Ru(tmm)(CO)* → Ru(CO)* + tmm* on the Ru(10-11) surface, tmm: trimethylenemethane by optB88-vdW//rev-vdW-DF2 (remark: the same calculation in rev-vdW-DF2 missed its lab check; no saddle was found on the path) => energy of the proposed path's top above the adsorbed reactant 0.66 eV
reaction Al(Me-amd)(CH3)* → Al(Me-amd)* + CH3* on Rh(111), Me-amd: N,N'-dimethylacetamidinate by optB88-vdW//rev-vdW-DF2 (remark: the same calculation in rev-vdW-DF2 missed its lab check; no saddle, as the path falls straight to the products) => energy of the proposed path's top above the adsorbed reactant 0.67 eV